According to TASK on r²SCAN geometries, Ge (Fd-3m) with Pb on 3.12% of the Ge sites (1.4×10²¹ cm⁻³) (periodic array of neutral dopants, at the undoped r2SCAN lattice, no spin-orbit coupling, conduction band edge taken at L) (remark: not checked against measurements) has a height of the zone-center valley above the bottom of the conduction band in the pure host of -0.077 eV, a Γ-valley energy relative to the conduction band edge (doped minus undoped) of 0.019 eV, an energy of the Δ valley (0.81 of the way from Γ to X) above the conduction band minimum in the undoped host of 0.439 eV and a doping-induced shift of the conduction band valley at 0.81 of the way from Γ to X relative to the band edge of -0.003 eV.
At the LAK on r²SCAN geometries level, diamond-cubic Ge (Fd-3m) with 3.12% of its atoms replaced by Si (1.4×10²¹ cm⁻³) (periodic dopants in charge state q = 0, undoped lattice parameters from r2SCAN, w/o SOC, CB edge taken as Ec(L)) (remark: not checked against measurements) shows a height of the zone-center valley above the bottom of the conduction band in the pure host of 0.032 eV, a Γ-valley energy relative to the conduction band edge (doped minus undoped) of 0.037 eV, an energy of the Δ valley (0.81 of the way from Γ to X) above the conduction band minimum in the undoped host of 0.301 eV and a doping-induced shift of the conduction band valley at 0.81 of the way from Γ to X relative to the band edge of -0.025 eV.
According to HSE06 on r²SCAN geometries, diamond-cubic Ge (Fd-3m) with 3.12% of its atoms replaced by N (1.4×10²¹ cm⁻³) (periodic dopants in charge state q = 0, undoped lattice parameters from r2SCAN, w/o SOC, CB edge taken as Ec(L)) (remark: not checked against measurements; its carriers are neither clearly free nor bound) has a height of the zone-center valley above the bottom of the conduction band in the pure host of -0.047 eV and an energy of the Δ valley (0.81 of the way from Γ to X) above the conduction band minimum in the undoped host of 0.323 eV.
According to r²SCAN, diamond-cubic Ge (Fd-3m) with 3.12% of its atoms replaced by Ga (1.4×10²¹ cm⁻³) (periodic dopants in charge state q = 0, undoped lattice parameters from r2SCAN, w/o SOC, CB edge taken as Ec(L)) (remark: not checked against measurements) has a height of the zone-center valley above the bottom of the conduction band in the pure host of -0.061 eV, a Γ-valley energy relative to the conduction band edge (doped minus undoped) of 0.022 eV, an energy of the Δ valley (0.81 of the way from Γ to X) above the conduction band minimum in the undoped host of 0.346 eV and a doping-induced shift of the conduction band valley at 0.81 of the way from Γ to X relative to the band edge of -0.025 eV.
According to LAK on r²SCAN geometries, Ge:Bi (Fd-3m, [Bi] = 8.1×10²⁰ cm⁻³, 1.85% of Ge sites) (periodic dopants in charge state q = 0, undoped lattice parameters from r2SCAN, w/o SOC, CB edge taken as Ec(L)) (remark: not checked against measurements) has a height of the zone-center valley above the bottom of the conduction band in the pure host of 0.032 eV, a Γ-valley energy relative to the conduction band edge (doped minus undoped) of 0.052 eV, an energy of the Δ valley (0.81 of the way from Γ to X) above the conduction band minimum in the undoped host of 0.300 eV and a doping-induced shift of the conduction band valley at 0.81 of the way from Γ to X relative to the band edge of -0.035 eV.
According to TASK on r²SCAN geometries, Ge:Si (Fd-3m, [Si] = 6.8×10²⁰ cm⁻³, 1.56% of Ge sites) (periodic dopants in charge state q = 0, undoped lattice parameters from r2SCAN, w/o SOC, CB edge taken as Ec(L)) (remark: not checked against measurements) has a height of the zone-center valley above the bottom of the conduction band in the pure host of -0.077 eV, a Γ-valley energy relative to the conduction band edge (doped minus undoped) of 0.026 eV, an energy of the Δ valley (0.81 of the way from Γ to X) above the conduction band minimum in the undoped host of 0.439 eV and a doping-induced shift of the conduction band valley at 0.81 of the way from Γ to X relative to the band edge of -0.018 eV.
According to HSE06 on r²SCAN geometries, Ge:Pb (Fd-3m, [Pb] = 6.8×10²⁰ cm⁻³, 1.56% of Ge sites) (periodic dopants in charge state q = 0, undoped lattice parameters from r2SCAN, w/o SOC, CB edge taken as Ec(L)) (remark: not checked against measurements) has a height of the zone-center valley above the bottom of the conduction band in the pure host of -0.042 eV, a Γ-valley energy relative to the conduction band edge (doped minus undoped) of 0.010 eV, an energy of the Δ valley (0.81 of the way from Γ to X) above the conduction band minimum in the undoped host of 0.322 eV and a doping-induced shift of the conduction band valley at 0.81 of the way from Γ to X relative to the band edge of -0.006 eV.
At the TASK on r²SCAN geometries level, Ge:Sb (Fd-3m, [Sb] = 6.8×10²⁰ cm⁻³, 1.56% of Ge sites) (periodic dopants in charge state q = 0, undoped lattice parameters from r2SCAN, w/o SOC, CB edge taken as Ec(L)) (remark: not checked against measurements) shows a height of the zone-center valley above the bottom of the conduction band in the pure host of -0.077 eV, a Γ-valley energy relative to the conduction band edge (doped minus undoped) of 0.025 eV, an energy of the Δ valley (0.81 of the way from Γ to X) above the conduction band minimum in the undoped host of 0.439 eV and a doping-induced shift of the conduction band valley at 0.81 of the way from Γ to X relative to the band edge of -0.023 eV.
At the LAK on r²SCAN geometries level, Ge:In (Fd-3m, [In] = 6.8×10²⁰ cm⁻³, 1.56% of Ge sites) (periodic dopants in charge state q = 0, undoped lattice parameters from r2SCAN, w/o SOC, CB edge taken as Ec(L)) (remark: not checked against measurements) shows a height of the zone-center valley above the bottom of the conduction band in the pure host of 0.032 eV, a Γ-valley energy relative to the conduction band edge (doped minus undoped) of 0.002 eV, an energy of the Δ valley (0.81 of the way from Γ to X) above the conduction band minimum in the undoped host of 0.301 eV and a doping-induced shift of the conduction band valley at 0.81 of the way from Γ to X relative to the band edge of -0.006 eV.
At the HSE06 on r²SCAN geometries level, diamond-cubic Ge (Fd-3m) with 3.12% of its atoms replaced by As (1.4×10²¹ cm⁻³) (periodic dopants in charge state q = 0, undoped lattice parameters from r2SCAN, w/o SOC, CB edge taken as Ec(L)) (remark: not checked against measurements) shows a height of the zone-center valley above the bottom of the conduction band in the pure host of -0.047 eV, a Γ-valley energy relative to the conduction band edge (doped minus undoped) of -0.133 eV, an energy of the Δ valley (0.81 of the way from Γ to X) above the conduction band minimum in the undoped host of 0.323 eV and a doping-induced shift of the conduction band valley at 0.81 of the way from Γ to X relative to the band edge of 0.018 eV.